Calculated properties

Rb2OsO4 (I-42m) was studied in DFT (PBEsol), where its VRH shear modulus G equals 3.45 GPa, its VRH-averaged elastic modulus E equals 9.64 GPa, its stiffness matrix element C11 equals 28.82 GPa, its stiffness matrix element C12 equals 12.26 GPa, its stiffness matrix element C13 equals 11.10 GPa and its stiffness matrix element C33 equals 19.55 GPa.
AgAuTe (C2/m) was studied in PET-OMat-S (machine-learned potential) (remark: doubtful: it relaxed to a cell whose proportions differ from the given one's by over 8%), where its VRH shear modulus G equals 8.36 GPa, its VRH-averaged elastic modulus E equals 22.07 GPa, its Poisson's ratio from the Hill-averaged bulk and shear moduli equals 0.320, its longitudinal sound speed in the polycrystalline material equals 1.849 km/s, its shear sound speed (polycrystalline) equals 0.950 km/s and its Debye temperature from elastic constants equals 107.1 K.
Within PET-OMat-S (machine-learned potential), Pd10ZnCuBi2 (I4/mmm) is found to have a VRH shear modulus G of 38.95 GPa, a VRH-averaged elastic modulus E of 105.9 GPa, a highest zone-center phonon frequency of the computed cell of 219.5 cm^-1, an enthalpy of mixing ΔH_mix from the P4/mmm end members Pd5ZnBi and Pd5CuBi of 2.029 meV atom⁻¹, a Poisson's ratio from the Hill-averaged bulk and shear moduli of 0.359 and a longitudinal sound speed in the polycrystalline material of 4.020 km/s.
Fe4Pt5Ni (P4/mmm) was studied in EAM (force field), where its VRH shear modulus G equals 56.79 GPa, its VRH-averaged elastic modulus E equals 156.5 GPa, its stiffness matrix element C11 equals 315.5 GPa, its stiffness matrix element C12 equals 145.5 GPa, its stiffness matrix element C13 equals 194.5 GPa and its stiffness matrix element C33 equals 227.8 GPa.